Simulation summary

Formula  Symmetry  System  Theory  Remark  Result  measured
Ce1 Li2 N2  No. 164  (10-11)-oriented surface, film thickness 5.4 Å  DFT (PBEsol)  -  valence band maximum below the vacuum level 3.29 eV  -
Au1 Ta1  -  (101) slab, parent-cubic {111} orientation, thickness of about 12 Å, with replacement of the outermost tantalum by niobium  GAM  -  vacuum work function 4.41 eV  -
Ba1 Si2  No. 191  -  r²SCAN+SOC  -  E_f -0.39 eV atom⁻¹  Ba1 Si2 (Pnma): formation enthalpy -36.6 kcal/mol, or -0.529 eV/atom (298 K)
CoCu6Al  R-3m  (11-20) surface, 10.1 Å film  HISS  doubtful  spin polarisation in the vicinity of the Fermi level -8.39 %  -
Ni1 Ti1  No. 62  (001)-oriented surface, film thickness 10.1 Å  DFT (LDA)  -  near-Fermi-level density of states (DOS, window half-width ≈ 0.2 eV) 1.158 states/eV per atom  -
Ba3 Cu1 Pd3  No. 12  (001)-oriented surface, film thickness 14.9 Å  MACE-MPA-0 (machine-learned potential)  -  surface energy per unit area 0.45 J m⁻²  -
Cr2 Mn1 O8  No. 147  -  HISS  -  electron effective mass 3.71 m₀  -
Sc8As3PSe4  R-3m  S substituting for Se (site 1 of 2), 1 in 8  hybrid DFT (HSE06)  -  near-Fermi-level density of states (DOS, window half-width ≈ 0.4 eV) 0.328 states/eV per atom  -